## Nb4Na2O11 [No. 161]
r2SCANh results
formation energy: -2.82 eV/atom

## VCrO3 [No. 161], start: r²SCAN
spin-polarised G0W0@r2SCAN results
margin from the conduction edge up to the lowest empty d level by G0W0 from r2SCAN: 0.00 eV

## Sc3GaN2 [P63/mmc], (10-10) surface
DFT (r2SCAN) results
surface energy: 1.39 J/m2

## InMgLi [No. 156]
DFT (r2SCAN) results
density: 3.91 g/cm³
energy above competing phases: 46 meV/atom
cohesive energy: 2.12 eV/atom
states at Fermi level: 0.25 per eV per atom

## CaPdAlSi2 [I-4m2]
isotropic Eliashberg theory in r2SCAN results
superconducting temperature by isotropic Eliashberg theory: 0.0 K

## NbIBr2Cl [No. 71], (110) slab
r2SCAN+rVV10 results
surface energy: 0.23 J/m2

## orthorhombic zinc silicon nitride, gap: HSE06
the Bethe-Salpeter equation (on r2SCAN's bands, from HSE06's gap) results
photon energy of the first bright exciton (counted from HSE06's gap): 4.98 eV

## LuBiS3 [R3c]
Boltzmann equation in r2SCAN results
share of the lattice thermal conductivity that is tunnelling between modes at 300 K by the Boltzmann equation in r2SCAN: 9.08 %
ratio of the best direction's lattice thermal conductivity to the worst's at 300 K by the Boltzmann equation in r2SCAN: 1.19
lattice thermal conductivity in its worst direction at 300 K by the Boltzmann equation in r2SCAN: 2.26 W/(m K)
mean width of the phonons, as a share of their frequency, at 300 K by the Boltzmann equation in r2SCAN: 3.87 %
mean lattice thermal conductivity in r2SCAN at 300 K: 2.4 W/(m K)

## Ba3ZnO4 [Pnma]
HSE06, of the electrons alone, at long wavelengths results
birefringence: 0.007
refractive index: 1.992

## indium monoselenide [No. 186]
r2SCAN+rVV10 results
bulk modulus: 28 GPa
measured: InSe (phase not stated): bulk modulus = 24 GPa

## La3B2N4 [No. 71]
anisotropic Eliashberg theory in r2SCAN results
superconducting temperature by anisotropic Eliashberg theory in r2SCAN: 0.0 K

## La3SbO3 [No. 12]
r2SCANh, of the electrons alone, at long wavelengths results
birefringence: 0.520
refractive index: 2.717

## AlZnSbTe [No. 25]
hybrid DFT (HSE06) results
magnetic moment: 0.00 μB/atom

## NaZn3V4O12 [R-3], gap: own, wavelength: 365, period: 100, width: 30, height: 150
Meep, on r2SCAN+U results
wire-grid extinction ratio at 365 nm: 19.9 dB
wire-grid transmittance at 365 nm: 68 %

## Bi2SnZn [No. 122], (211) slab
r2SCAN+rVV10 results
surface energy: 0.51 J/m2

## zinc silicon arsenide [No. 115]
r2SCAN's bands fitted to HSE06's (with spin-orbit coupling) results
band gap of the bands used, in HSE06 with spin-orbit coupling: 0.76 eV

## La4N3H [R-3m]
DFT (r2SCAN) results
density: 6.70 g/cm³
energy above competing phases: 22 meV/atom
cohesive energy: 5.35 eV/atom
states at Fermi level: 0.47 per eV per atom

## Mg2Ge2As3P [No. 5], (100) slab
r2SCAN+rVV10 results
surface energy: 0.94 J/m2

## In2GeS [No. 115]
r2SCAN+rVV10 results
volume: 27.4 Å³/atom

## CuAlO2 [I-42d]
DFT (r2SCAN) results
magnetic moment: 0.00 μB/atom

## Sc4Sb3 [No. 220]
r2SCAN+rVV10 results
shear modulus: 42 GPa
Young's modulus: 107 GPa

## CdHg2Te2S [No. 36]
HSE06+D3 results
theoretical band gap: 0.75 eV

## In5AuBa2 [No. 38]
DFT (r2SCAN) results
logarithmic mean energy of the phonons that couple in r2SCAN: 6.8 meV
London penetration depth without defects in r2SCAN: 69 nm
coherence length without defects in r2SCAN: 1153 nm
product of λ and the phonons' mean square energy in r2SCAN: 38 meV²
depairing current density without defects: 1.85 MA/cm²

## Sc3GaN [Pm-3m]
DFT (r2SCAN) results
phonon-limited resistivity at 300 K along the best direction in r2SCAN, with any correction for spin-orbit coupling: 22.03 μΩ cm

## lanthanum tantalum oxynitride [No. 69]
DFT (r2SCAN) results
density: 9.20 g/cm³
energy above competing phases: 49 meV/atom
cohesive energy: 7.04 eV/atom

## cubic Laves phase Ni2Sc
DFT (r2SCAN) results
share of the positive part of the expansion at 300 K that modes with a negative Grüneisen parameter cancel, by r2SCAN: 0.00 %
mean linear thermal expansion at 300 K in the full quasi-harmonic approximation by r2SCAN: 11.6 10⁻⁶/K

## MgCrVO4 [Imma]
hybrid DFT (HSE06) results
remark: without scattering by spins
lattice thermal conductivity along a at 300 K by the Boltzmann equation in HSE06: 29.11 W/(m K)
lattice thermal conductivity along b at 300 K by the Boltzmann equation in HSE06: 36.06 W/(m K)
lattice thermal conductivity along c at 300 K by the Boltzmann equation in HSE06: 35.18 W/(m K)
mean lattice thermal conductivity with one isotope of each element at 300 K by the Boltzmann equation in HSE06: 33.80 W/(m K)
lattice thermal conductivity in its best direction at 300 K by the Boltzmann equation in HSE06: 36.06 W/(m K)

## MnBa2Te3 [No. 62], (101) slab
DFT (r2SCAN) results
surface energy: 0.38 J/m2

## SbTeSe4 [No. 10]
rev-vdW-DF2 results
volume: 26.9 Å³/atom

## lithium thiogallate [No. 33]
strained cells' levels (r2SCAN, without spin-orbit coupling) results
electrons' deformation potential: 3.4 eV

## Ti6CO2 [No. 162]
r2SCAN with the coupling to phonons results
Sommerfeld coefficient γ in r2SCAN, with any correction for spin-orbit coupling: 34.73 mJ/(mol K²)

## GdB2C2 [P4/mbm]
DFT (r2SCAN) results
volume: 10.5 Å³/atom